1. BaAgF4 (space group Cmcm): DFT (r2SCAN) average QTAIM charge of Ag 1.20 e, average QTAIM charge of Ba 1.76 e, average QTAIM charge of F -0.74 e
2. Ni₅Ir (space group P6̄2m, No. 189): DFT (r2SCAN) average QTAIM charge of Ni 0.11 e, average QTAIM charge of Ir -0.53 e